Simulation summary

1. In-Ga-Zn oxide (amorphous, 1:1:4 metal atomic ratio), O atom (bonded to 1 In and 2 Zn; 3.53 Å from the defect) at an O vacancy (charge +2; the missing O was bonded to 1 In and 2 Zn; nearest metals Zn at 1.9 Å, Zn at 2.2 Å, Zn at 2.6 Å, In at 3.0 Å and In at 3.4 Å): HSE06 on r²SCAN geometries (remark: such values missed their lab check; a learned potential made the glass) ¹⁷O quadrupolar coupling constant C_Q 5.07 MHz
2. decomposition of chemisorbed or physisorbed SiCl<sub>3</sub>OCH(CH<sub>3</sub>)<sub>2</sub> to surface-bound SiCl<sub>2</sub>OCH(CH<sub>3</sub>)<sub>2</sub> and Cl on Si/Ti-terminated Ti<sub>5</sub>Si<sub>3</sub>(0001): harmonic transition-state theory on r²SCAN+rVV10//rev-vdW-DF2 (remark: the same calculation in rev-vdW-DF2 missed its lab check on barriers; run without spin, with rev-vdW-DF2's change with spin added; the program warned about an electronic state; an earlier saddle may be higher; further bonds break past the saddle) 200 °C forward rate constant, log10(k/s⁻¹) 11.8, 300 °C forward rate constant, log10(k/s⁻¹) 11.9, 400 °C forward rate constant, log10(k/s⁻¹) 12.0, log10 of the reverse rate coefficient in s⁻¹ per surface site at 300 °C, for unit coverages of the reacting species -9.2, log10 of the reactive sticking coefficient at 300 °C 0.0
3. aqueous cleavage of the Sn-O bond of Sn(CH3)(OH)2-OSn(OH)2CH3 (a cluster model of a tin-oxo resist) by water, hydrolysis in pure water, 3 additional explicit water molecules: ωB97M-V/C-PCM//B3LYP-D4 (remark: this method missed its lab check; the metal has fewer neighbors than in many solids, so may react far more easily than its film; the metal may hold too few waters; ωB97M-V's barriers on metals are below measured ones; forms with a further bridge, which can be much lower, were left out) ΔG‡(25 °C, largest rise from reactants or any earlier minimum) 22.2 kJ/mol, log10 of the reaction rate per bond in 1/s from the Eyring equation for pure water at 25 °C 8.9
4. transition state of the gas-phase oxidative addition CuCp + SiH2Cl2 → Cu(SiH2Cl)CpCl, on the S = 0 spin surface: ωB97X-D3(BJ) breaking Si–Cl bond length 2.30 Å, Mayer bond index of the breaking Si···Cl bond 0.61, distance between the Cu and Si atoms of the bond being made 2.37 Å, Cu–Si Mayer bond order (forming bond) 0.47, distance between the Cu and Cl atoms of the bond being made 2.14 Å, Cu–Cl Mayer bond order (forming bond) 0.68
5. molybdenum hemicarbide (Pbcn), tin on the carbon site: RPBE on r²SCAN geometries (remark: not checked against measurements) solution energy of Sn relative to bulk Sn and diamond 7.41 eV
6. Ru(0001) slab with an ordered (2×2) overlayer of O adatoms in threefold hcp positions (¼ monolayer), C atom (bonded to 3 H and C; one of 2 alike) of intact adsorbed Hf(MeCp)2Me(OMe), adsorbed at an areal density of 0.57/nm²: r²SCAN on r²SCAN+rVV10 geometries (remark: at best metastable, as a reacted form is lower) ground-state q<sub>Bader</sub>(C) -0.05 e, Bader atomic charge q(C) in the core-hole final state, hole charge counted -1.13 e, gain in QTAIM electron population of the adsorbate due to the core hole (exaggerates the charge transfer) 0.42
7. hydroxylated monoclinic HfO2(-111), with 2.3 terminal OH and 2.3 bridging OH per nm², surface O atom (bonded to H and Hf, and to Si of the adsorbate; 0.2 Å above the adsorbate-free surface's top heavy atom) beside intact adsorbed SiMe2Cl2, coverage 0.76 per nm²: r²SCAN+rVV10 (remark: partly dissociated, with a bond stretched by over 18%; at best metastable, as a reacted form is lower) O–H bond length 0.98 Å, O–Hf bond length 2.26 Å, surface–adsorbate O–Si bond length 1.71 Å
8. MFM capacitor of tetragonal (P4mm) KNbO<sub>3</sub> (001) with its Co-terminated CoAl(001) top and bottom electrodes shorted, 16 cation planes, lower termination NbO<sub>2</sub>, upper termination KO, CsCl-structured CoAl electrodes epitaxially strained to the film, no intermixing, single domain, P away from the lower interface: PBEsol with a finer k-mesh on r²SCAN+rVV10 geometries (remark: the same calculation in HSE06 missed its lab check; carriers spilled into the film in r2SCAN+rVV10, so barriers and fields reflect a pinned band edge, not the interface) electron injection barrier at the electrode from which the polarization points away 0.28 eV, electron barrier height for polarization directed toward the interface -0.14 eV, p-type SBH (polarization away from the interface) 1.27 eV, hole injection barrier at the electrode to which the polarization points 1.68 eV
9. (dimethylamino)trimethylsilane (DMATMS) adsorbed on the bare GaP(110) surface, adsorbed as the whole molecule, 0.80 per square nanometre: r²SCAN+rVV10 (remark: this method missed its lab check) adsorption energy (negative if bound) -1.11 eV
10. SnSSe-on-SnS<sub>2</sub> bilayer, with the SnSSe layer ordered S-Sn-Se upward, going from AbC AcB to AbC BaC stacking by sliding, stacking notation starts at the bottom, capitals mark anions, common in-plane lattice imposed on the layers: optB86b-vdW (remark: not checked against measurements; sensitive to the choice of valence shells) interlayer binding energy per area in AbC BaC stacking 20.16 meV Å⁻², sliding energy barrier from AbC BaC stacking 22.63 meV per unit cell, sliding energy barrier per unit area, starting from AbC BaC stacking 1.900 meV Å⁻², sliding energy barrier from AbC AcB stacking 18.15 meV per unit cell, peak sliding shear stress from the AbC BaC stacking configuration 434 MPa
11. indium gallium zinc oxide (P2/m), aluminum-vacancy pair (Al<sub>Zn</sub>–V<sub>Zn</sub>), cation-ordered structure, total magnetic moment 1 μB for q = +2 and 0 μB for q = +1: HISS + one-dimensional multiphonon theory with HSE06 coupling (remark: one charge is never the lowest (negative U); other routes probably dominate; such values missed their lab check badly, and real capture can be far faster) electron trapping cross-section at 300 K, direct multiphonon mechanism, trap charge +2 before capture 9.1e-16 cm²
12. a-SnO<sub>2</sub>, one H2O molecule, lowest-energy interstitial site of one cell, centre 2.3 Å from the nearest pristine host atom, shortest contact with the host H···O 1.38 Å: rev-vdW-DF2 on r²SCAN+rVV10 geometries (remark: not checked against measurements; a learned potential made the glass; for the intact gas, which may also react with the glass) solution energy (relative to the free gas, negative if bound) -0.88 eV